DFT results

With DFT-r2SCAN, we obtain for tetragonal Pd-Zn-In compound Pd5Zn2In2 [P4/mmm, no. 123] an atomic volume of 15.6 Å3/atom.
Calculations on GeSeS [P42mc] (carriers: holes) with DFT-HSE06 (remark: or more) yield a HSE06 hole effective mass along the heaviest direction of 50 m_0.
Calculations on CuAu-I ordered InGaAs2 [P-4m2] (temperature: 300, mass of: As, mass: 200.0) with Boltzmann equation in r²SCAN+rVV10, with As's mass set to 200 yield a r2SCAN Boltzmann-transport lattice thermal conductivity κ_lat at 300 K, averaged over x, y and z, with the mass of one element artificially changed of 20.85 W/mK, a maximum directional κL at 300 K from the r2SCAN phonon Boltzmann transport equation with one element's mass modified of 21.87 W/mK, a lowest directional κL at 300 K (r2SCAN, phonon BTE, mass of one element altered) of 18.82 W/mK, a lattice thermal conductivity anisotropy κ_max/κ_min at 300 K with one element's mass changed (BTE, r2SCAN) of 1.16, an orientationally averaged lattice thermal conductivity κl at 300 K with monoisotopic elements and mass substitution on one species (Peierls–Boltzmann equation, r2SCAN) of 20.96 W/mK and an average phonon linewidth-to-frequency ratio at 300 K from the r2SCAN Boltzmann transport equation with the mass of one element modified of 0.49 %.
With DFT-r2SCAN, we obtain for tetragonal LiZr3C2ON [P4/mmm, no. 123] a rigidity modulus of 145 GPa and a Young's modulus of elasticity of 353 GPa.
Calculations on monoclinic Ir-Pd-In compound IrPdIn2 [P21, no. 4] with r²SCAN+rVV10 yield a magnetization M of 0.00 μ_B/atom.
With r²SCAN+U, we obtain for orthorhombic iron chromium oxide (Fe2Cr3O12) [Pbcn, no. 60] a maximum local magnetic moment of 3.96 μ_B, a net magnetization of 0.00 T and a min(E_non-FM) − EFM of -19 meV per magnetic atom.
With Boltzmann equation in PET-MAD, on a structure that the potential relaxed and DFT didn't, with K's mass set to 204.4, we obtain for orthorhombic potassium copper cadmium telluride (KCuCdTe2) [Pnma, no. 62] (temperature: 300, mass of: K, mass: 204.4) a phonon ⟨Γ/ω⟩ at 300 K (MLIP, BTE, modified mass for one element) of 19.2 %.
Calculations on tetragonal lithium zirconium nitride (LiZr4N5) [I4/m, no. 87] with DFT-r2SCAN yield a formation energy from the elements of -1.82 eV/atom.